free-standing (-111) slab of monoclinic (P21/c) HfO2 with 6 cation layers, with 2 H2O taken up on each face, doped with 1 Al for Hf and 1 interstitial H per 44 Å² cell, dopants in the middle layers; r2SCAN+rVV10 (remark: not checked against measurements); solution energy (taking up corundum and H2O and giving off monoclinic HfO2) 1.076 eV per Al